Calculated properties

## gas-phase dissociative ionization e⁻ + As(vinyl)3 → As(vinyl)2 + C2H3⁺ + 2 e⁻
PBE0-D3(BJ)//ωB97X-D3(BJ) results
remark: not checked against measurements
thermochemical threshold Eth(0 K): 11.45 eV